DFT results

## Cd2SnS4 [I-4]
HSE06 results
formation enthalpy: -0.58 eV atom⁻¹

## Ca4Ga2Al [R-3m]
MACE-MPA-0 (machine-learned potential) results
lowest zone-centre optic mode frequency (negative when imaginary): 79.54 1/cm

## tetragonal Na3SbS4 [P-421c], (001) surface, 10.8 Å film
r2SCAN+D3(BJ)-ATM results
E_vac − E_CBM: 3.90 eV

## Ge1 O4 Ti1 [P2₁/c], (001) surface, 7.4-Å-thick slab
r²SCAN results
mean nearest-neighbor separation: 1.843 Å
extent of the slab's atomic coordinates along the surface normal: 6.370 Å
shortest interatomic distance: 1.791 Å

## In1 La2 Rh2 [P4/mbm], La-site Ce (Ce_La), on 1 of 12 sublattice sites
PBEsol results
density of states within about 0.4 eV of the Fermi energy: 0.709 states/eV per atom

## Ni2 Si4 Zr3 [C2/m], neutral Zr vacancy (V_Zr) (12-fold site), supercell size: 27 atoms
PBEsol results
density of states within about 0.4 eV of the Fermi energy: 0.497 states/eV per atom

## P1 W3 [I4̄2m]
PBEsol results
density of states within about 0.4 eV of the Fermi energy: 0.596 states/eV per atom

## EuCrO4 [I41/amd], (100) surface, 3.6 Å film
PBEsol results
theoretical energy band gap: 0.00 eV

## UCuBi2 [P4/nmm], (100) surface, 6.8 Å film
r²SCAN results
remark: not the ground state
electron work function: 3.95 eV

## Hg1 K2 Te2 [C2/m], (010) surface, 14.1-Å-thick slab
PBEsol results
surface formation energy: 0.13 J m-2

## PbMgAsO4F [C2/c]
HSE06 results
formation enthalpy: -2.03 eV atom⁻¹

## NbSe2 [P63/mmc], Ca substituting for Nb (site 2 of 2), 1 in 12
PBEsol+DMFT results
highest long-lived on-site d-electron moment in the paramagnetic (PM) phase: 0.294 μ_B
highest instantaneous on-site magnetic moment of the d electrons: 1.724 μ_B

## Ag1 Cl6 Tl2 V1, (101̄0)-oriented slab, approximately 12 Å thick, indexed in the unit cell of the ordered structure
HSE06 results
ionization potential: 6.64 eV

## F5 Ge1 Sb1 [P1]
rVV10 results
theoretical maximum bandgap in the neighbourhood of the Fermi energy: 4.338 eV
theoretical energy separation between the highest filled and lowest empty states: 4.338 eV

## Hf2 Se6 Ta1, atomically thin sheet
r²SCAN results
electron work function: 4.93 eV

## Al2 In3 P1 Sb4 [R3m]
r²SCAN results
formation enthalpy: -0.26 eV atom⁻¹